First-principles data

[rev-vdW-DF2] ReSeTe (P-6m2): volume = 23 Å³/atom